Computed values

| compound | space group | theory | result |
|---|---|---|---|
| In8SbAs7 | F-43m | r²SCAN | mean atomic volume 29 Å^3/atom |
| LaRuSi3 | I4mm | PBEsol | weighted surface energy of the Wulff shape 1.56 J/m²; area fraction of the dominant facet family in the Wulff shape 40 %; flatness of the crystal's equilibrium form 1; Wulff shape elongation 1.15; sphericity Ψ of the equilibrium particle shape 0.96; formation energy E_f of 5 nm NPs -0.555 eV/atom |